First-principles data

| Crystal | Space group | System | lab value | Theory | Remark | Result |
|---|---|---|---|---|---|---|
| NpBr3 | P63/m | (0001) surface, 6.5 Å film | - | GGA-PBEsol | - | maximum atom-resolved spin moment 3.886 Bohr magnetons |
| Al3Co2Zn (110) surface | No. 123 | 4.0 Å film | - | GGA-PBEsol | - | maximum atom-resolved spin moment 0.561 Bohr magnetons |
| BrMnS2Sb | No. 12 | - | - | LDA | - | maximum atom-resolved spin moment 4.648 Bohr magnetons |
| ClKMoO5P | No. 129 | silicon-for-phosphorus substitution (SiP), 1 in 4 | - | r2SCAN+D3(BJ)-ATM | doubtful: the result may have an error that comes from the set-up or the analysis | maximum atom-resolved spin moment 0.386 Bohr magnetons |
| Gd6MoO12 | R-3 | - | - | AM05+U | - | maximum atom-resolved spin moment 6.859 Bohr magnetons |
| F2MnSr2Te2 | No. 115 | - | - | r2SCAN+rVV10 | - | maximum atom-resolved spin moment 4.408 Bohr magnetons |
| AtCsMnO6 | No. 149 | - | - | PBEsol+SOC | doubtful: the moment doesn't fit the electron count, so bands are partly filled on this k-mesh | maximum atom-resolved spin moment 2.511 Bohr magnetons; maximum magnitude of the site-projected orbital moment 0.033 Bohr magnetons |
| NiAs-type BaO | No. 194 | phosphorus-for-oxygen substitution (PO), 1 in 24 | - | GGA-PBEsol | doubtful: two programs disagree under PBEsol | maximum atom-resolved spin moment 0.547 Bohr magnetons |
| weberite F7FeNa2Ni | - | - | ordered moment 5 μB (weberite, for Fe) | GGA-PBEsol | not the ground state | maximum atom-resolved spin moment 4.013 Bohr magnetons |
| Br6Ca2Mn | No. 12 | - | - | HSE12s | - | maximum atom-resolved spin moment 4.718 Bohr magnetons |
| Mg2NiO3 | P-3m1 | - | - | GGA-PBEsol | - | maximum atom-resolved spin moment 1.554 Bohr magnetons |
| F6MnSr (11-20) surface | No. 166 | 7.1 Å film | - | HISS | - | maximum atom-resolved spin moment 2.650 Bohr magnetons |